Formula & Case & Method & Remark & Result \\
\hline
reaction Ru(dmbd)(CO)3* + O* → Ru(CH3C(CH)C(CH2)CH3)(CO)3* + OH* on Ru(0001) precovered with 7.5 O per nm² & 1.59 nm² cell, dmbd: 2,3-dimethylbutadiene & harmonic transition-state theory on RPBE//rev-vdW-DF2 & an adsorbed state may be short-lived; may be too fast, as any rise to the separated fragments isn't counted & log10 of the forward rate coefficient in s⁻¹ per surface site at 200 °C, for unit coverages of the reactants 2.8; log10 of the forward rate coefficient in s⁻¹ per surface site at 300 °C, for unit coverages of the reactants 4.7; log10 of the forward rate coefficient in s⁻¹ per surface site at 400 °C, for unit coverages of the reactants 6.1 \\
MoO(C₆H₆)(a) → Mo(C₆H₆)(a) + O(a) on the Mo(111) facet & - & harmonic transition-state theory on r²SCAN+rVV10//rev-vdW-DF2 & the same calculation in rev-vdW-DF2 missed its lab check on barriers & log10 k_f(200 °C) in s⁻¹ 4.6; log10 k_f(300 °C) in s⁻¹ 6.1; log10 k_f(400 °C) in s⁻¹ 7.2; log10(k_rev/s⁻¹) at 300 °C, per site at unit coverages 6.0 \\